DFT results

Formula  Space group  Theory  Spectral reflectance R(λ) at 450 nm [%]  Spectral reflectance R(λ) at 550 nm [%]  Spectral reflectance R(λ) at 633 nm [%]  Spectral reflectance R(λ) at 650 nm [%]
L21 InMnAu₂  -  DFT-r2SCAN  59  61  66  67
Fe4IrGa  P4/mmm  DFT-r2SCAN  55  55  57  57
Zn₄La₂GeSi₃  P4̄m2, No. 115  DFT-r2SCAN  58  58  59  59
CuBa₂SbO₆  I4/mmm, No. 139  DFT-r2SCAN  6  33  33  32
TlCrBr2F  P4/mmm  r2SCAN+U+rVV10  15  13  22  21
Tc₂Zr₃Mg  P4/mmm, No. 123  DFT-r2SCAN  54  51  54  53
SnZnTi₄C₂  P6̄m2, No. 187  DFT-r2SCAN  41  44  51  53
body-centered cubic silver  -  DFT-r2SCAN  95  97  97  97